First-principles data

r2SCAN + Boltzmann transport (3- and 4-phonon and isotope scattering) run on MgO (space group Fm-3m), 300 K, relaxation-time approximation finished: cut-off frequency below which phonon modes account for 10% of the lattice heat conduction = 1.3 THz, cut-off frequency below which phonon modes account for 50% of the lattice heat conduction = 6.5 THz, cut-off frequency below which phonon modes account for 90% of the lattice heat conduction = 12 THz
PBE0-D3(BJ)//ωB97X-D3(BJ) run on gaseous Ru(PhEt)(chd), name: (1,3-cyclohexadiene)(ethylbenzene)ruthenium (remark: not checked against measurements; the ion is at best metastable) finished: electron affinity (adiabatic) = -0.53 eV, E(neutral) − E(anion) at the anion's equilibrium geometry = 0.29 eV
DFT (PBEsol) run on Cu(111)-supported Ti3 cluster, lowest form found, unreacted with the surface (remark: the same calculation in r2SCAN+rVV10 missed its lab check) finished: average adatom–adatom binding energy per atom of the cluster, isolated-adatom reference (positive = attractive) = 0.80 eV, E_(N−1) + E1 − EN (adsorbed clusters and isolated adatom) = 1.43 eV, energy per metal atom referenced to the bulk phase of the metal = 1.18 eV, Eb/n relative to isolated gas-phase atoms (positive = bound) = 4.64 eV
HSE06 + Boltzmann transport with a constant mean free path run on LuNi2Si2 (space group I4/mmm), r2SCAN structure (remark: not checked against measurements) finished: orbital magnetoresistance with the field perpendicular to the current (three-axis average, field × mean free path = 100 T nm) = 0.83 %, orbital magnetoresistance with the field perpendicular to the current (three-axis average, field × mean free path = 1000 T nm) = 22 %, orbital contribution to the longitudinal magnetoresistance at Bλ = 100 T nm, averaged over x, y and z = 0.44 %, orbital contribution to the longitudinal magnetoresistance at Bλ = 1000 T nm, averaged over x, y and z = 12 %
DFT (LDA) run on a (001) superlattice of rock-salt MgO and BeO, 4 and 2 cation planes in turn, stress-free, space group Pmn21, pseudocubic axes a ≤ b (remark: not checked against measurements; the rock-salt cell is probably only metastable) finished: average polar displacement of Mg along a = 0.117 Å, mean polar displacement Δ_Mg along b = 0.117 Å, mean polar off-centring of magnesium along the c axis = 0.000 Å, polarization P from ionic displacements and formal charges = 54.5 μC/cm²
DFT (PBEsol) run on C (space group Fd-3m), in compression along [100], other stresses relaxed finished: σ_true (compression positive) at compressive strain ε = 24% = 205.1 GPa, σ_true (compression positive) at compressive strain ε = 26% = 208.3 GPa, σ_true (compression positive) at compressive strain ε = 28% = 208.3 GPa, σ_true (compression positive) at compressive strain ε = 30% = 203.7 GPa
DFT (PBEsol) run on titanium cluster (n = 3) on a bare TaC(100) substrate, lowest form found, unreacted with the surface (remark: the same calculation in r2SCAN+rVV10 missed its lab check) finished: average adatom–adatom binding energy per atom of the cluster, isolated-adatom reference (positive = attractive) = 0.71 eV, E_(N−1) + E1 − EN (adsorbed clusters and isolated adatom) = 1.00 eV, energy per metal atom referenced to the bulk phase of the metal = 0.79 eV, Eb/n relative to isolated gas-phase atoms (positive = bound) = 5.03 eV
r2SCAN on HSE06 geometries run on 4H-SiC, (Mg_Si + H_i) complex, 4H polytype, charge +1, spin 1, on the quasi-cubic site of Si, about Cs symmetry, nucleus: C with 3 Si at 1.85 to 1.86 Å and 1 Mg at 2.16 Å, 3.39 Å from the atom with the most spin finished: Voronoi spin population of the atom = 0.315 electrons